r2SCAN+U+rVV10 predicts that K$_{2}$NaCu$_{2}$Cl$_{6}$ [#12] has a local magnetic moment on Cu of 0.30 μ_B.

r2SCAN+rVV10 predicts that Y$_{6}$RuSb$_{2}$ [#189] has a local magnetic moment on Ru of 0.07 μ_B.